First-principles data

Formula	Space group	Theory	Result
YSc₃B₄O₁₂	P1̄	DFT-r2SCAN	rms displacement of B along the a axis at 298 K 0.067 Å; r.m.s. amplitude of vibration of boron parallel to the b axis at 298 K 0.075 Å; B c-axis RMS displacement at 298 K 0.072 Å; rms displacement of O along the a axis at 298 K 0.074 Å; r.m.s. amplitude of vibration of oxygen parallel to the b axis at 298 K 0.088 Å; O c-axis RMS displacement at 298 K 0.083 Å
Mn₄Y₈Ba₅O₂₁	I4/m	r²SCAN+U	O c-axis RMS displacement at 298 K 0.087 Å; √⟨u_⊥c²⟩ of O at 298 K 0.089 Å
In₂La	Imma	DFT-r2SCAN	rms displacement of La along the a axis at 298 K 0.096 Å; r.m.s. amplitude of vibration of lanthanum parallel to the b axis at 298 K 0.087 Å; La c-axis RMS displacement at 298 K 0.100 Å; rms displacement of In along the a axis at 298 K 0.096 Å; r.m.s. amplitude of vibration of indium parallel to the b axis at 298 K 0.123 Å; In c-axis RMS displacement at 298 K 0.108 Å
MoInBa₂O₆	I4/mmm	r²SCAN+U	Ba c-axis RMS displacement at 298 K 0.082 Å; √⟨u_⊥c²⟩ of Ba at 298 K 0.079 Å; In c-axis RMS displacement at 298 K 0.058 Å; √⟨u_⊥c²⟩ of In at 298 K 0.056 Å; Mo c-axis RMS displacement at 298 K 0.053 Å; √⟨u_⊥c²⟩ of Mo at 298 K 0.054 Å
D022 titanium trialuminide	I4/mmm	DFT-r2SCAN	Ti c-axis RMS displacement at 298 K 0.057 Å; √⟨u_⊥c²⟩ of Ti at 298 K 0.062 Å; Al c-axis RMS displacement at 298 K 0.080 Å; √⟨u_⊥c²⟩ of Al at 298 K 0.073 Å
La₂C₃N₆	C2/m	DFT-r2SCAN	rms displacement of La along the a axis at 298 K 0.083 Å; r.m.s. amplitude of vibration of lanthanum parallel to the b axis at 298 K 0.082 Å; La c-axis RMS displacement at 298 K 0.080 Å; rms displacement of C along the a axis at 298 K 0.099 Å; r.m.s. amplitude of vibration of carbon parallel to the b axis at 298 K 0.109 Å; C c-axis RMS displacement at 298 K 0.079 Å
Fe₄CaBaO₈	P3̄1m	r²SCAN+U	O c-axis RMS displacement at 298 K 0.105 Å; √⟨u_⊥c²⟩ of O at 298 K 0.104 Å
Na2Se2	P63/mmc	r²SCAN+rVV10	Na c-axis RMS displacement at 298 K 0.159 Å; √⟨u_⊥c²⟩ of Na at 298 K 0.146 Å; Se c-axis RMS displacement at 298 K 0.125 Å; √⟨u_⊥c²⟩ of Se at 298 K 0.139 Å